compound & case & functional & remark & result \\
\hline
the reaction Co(tmeda)Cl* → CoCl* + tmeda* on Co/Si-terminated CoSi(100) & tmeda: tetramethylethylenediamine & RPBE//rev-vdW-DF2 & - & activation energy from the adsorbed reactant 0.28 eV \\
Mo(C6H6)2* dissociation to Mo(C6H6)* + C6H6* on Mo5Si3(110)-Si & - & rev-vdW-DF2 & this method missed its lab check; the path may rise further; only an estimate, as no saddle converged & activation energy from the adsorbed reactant 2.26 eV; transition-state energy referenced to the vapor-phase reactant 1.19 eV \\
reaction Ir(cod)(Cp)* → Ir(cyclo[CCHCHCHCH])(cod)* + H* on Ir(111) precovered with 7.4 O per nm² & 1.61 nm² cell, cod: 1,5-cyclooctadiene & RPBE//rev-vdW-DF2 & the barrier may be too high, as the path starts above the reactants' lowest state; the reactant is unbound in this method, so this means little & activation energy from the adsorbed reactant 1.21 eV \\
the reaction CH3OH* → CH3* + OH* on Mo(321) precovered with 1.2 PhEt per nm² & 1.67 nm² cell, PhEt: ethylbenzene & RPBE//rev-vdW-DF2 & - & activation energy from the adsorbed reactant 0.90 eV; reverse activation energy relative to the separately adsorbed products 3.34 eV \\
the reaction Pt(CH2CCH2)* → Pt* + CH2CCH2* on Pt(111) & - & RPBE//rev-vdW-DF2 & the saddle has no imaginary mode on a rigid slab & activation energy from the adsorbed reactant 0.80 eV \\
the reaction SiH3Cl* → SiH2Cl* + H* on Si-terminated tetragonal MoSi2(112) precovered with 1.8 C6H6 per nm² & 1.65 nm² cell & optB88-vdW//rev-vdW-DF2 & the same calculation in rev-vdW-DF2 missed its lab check on clean surfaces' barriers; DFT didn't follow the whole path & activation energy from the adsorbed reactant 0.43 eV; transition-state energy referenced to the vapor-phase reactant -0.10 eV \\
decomposition of Zr(C2H4)Br3* to ZrBr3* + C2H4* on D0₂₃-structured (I4/mmm) ZrAl3(110) with Al termination & - & RPBE//rev-vdW-DF2 & - & activation energy from the adsorbed reactant 0.66 eV \\
the reaction CH3CHCHC(CH3)O* → CH3CCHC(CH3)O* + H* on Al-terminated Ni2Al3(10-11) & - & rev-vdW-DF2 & this method missed its lab check & activation energy from the adsorbed reactant 1.60 eV; transition-state energy referenced to the vapor-phase reactant -1.58 eV \\
the reaction MoOCl4* → MoCl4* + O* on Si-terminated Mo3Si(110) precovered with 14.8 H per nm² & 1.35 nm² cell & RPBE//rev-vdW-DF2 & the layer rearranges into a higher form than its reference, and a lower one may exist; it may split as it lands; the saddle has no imaginary mode on a rigid slab; the saddle is mainly another motion than the bond's breaking & activation energy from the adsorbed reactant 0.88 eV \\
the reaction cyclo[CCCHCHCHCH]* → cyclo[CCCCHCHCH]* + H* on Si-terminated tetragonal WSi2(112) precovered with 14.5 Si per nm² & 1.24 nm² cell & rev-vdW-DF2 & this method missed its lab check on clean surfaces' barriers; the surface itself rearranges; an adsorbed state may be short-lived; the barrier may be far too high, as the path may not begin at the reactant's lowest pose; the search may have missed a lower arrangement of the layer & activation energy from the adsorbed reactant 2.17 eV \\
reaction AlH3(N(CH3)3)* → AlH2(N(CH3)3)* + H* on Al-terminated Al3Ta(110) precovered with 5.7 I per nm² & 1.4 nm² of surface per periodic cell & rev-vdW-DF2 & this method missed its lab check on clean surfaces' barriers; the layer rearranges into a higher form than its reference, and a lower one may exist; an adsorbed state may be short-lived & activation energy from the adsorbed reactant 0.35 eV \\
surface dissociation step Al(CH3)Cl2* + * → Al(CH3)Cl* + Cl* on Al/Ru-terminated RuAl(110) & - & optB88-vdW//rev-vdW-DF2 & the same calculation in rev-vdW-DF2 missed its lab check & activation energy from the adsorbed reactant 0.15 eV; transition-state energy referenced to the vapor-phase reactant -1.97 eV \\
SiH3CH3(ads) → SiH2CH3(ads) + H(ads) on Si-terminated TaSi2(10-12), CH3-precovered at 7.9 nm⁻² & 1.53 nm² of surface per periodic cell & RPBE//rev-vdW-DF2 & the surface itself rearranges; the layer rearranges into a lower form than its reference; an adsorbed state may be short-lived; the layer has a lower arrangement that the search missed; counts from the reactant's rearranged layer; the top may be too high, as its layer is in a higher form than the reactant's; only an estimate, as no saddle converged; the reactant is unbound in this method, so this means little & activation energy from the adsorbed reactant 0.20 eV \\
cyclo[CH2CH2CHCHCH2CHCHCH](ads) → cyclo[CH2CHCHCH2CHCHCHCH](ads) + H(ads) over Al/Cu-terminated θ-CuAl2(101) & - & rev-vdW-DF2 & this method missed its lab check & activation energy from the adsorbed reactant 1.14 eV \\
loss of one F atom from adsorbed CFO to the Rh(100) surface, leaving CO* and F* & - & optB88-vdW//rev-vdW-DF2 & the same calculation in rev-vdW-DF2 missed its lab check; the saddle is mainly another motion than the bond's breaking & activation energy from the adsorbed reactant 0.45 eV \\
the reaction Ti(C6H6)2(NH3)* → Ti(C6H6)2* + NH3* on N/Ti-terminated TiN(100) & - & RPBE//rev-vdW-DF2 & the top lies below the separated reactants or products & activation energy from the adsorbed reactant -0.04 eV \\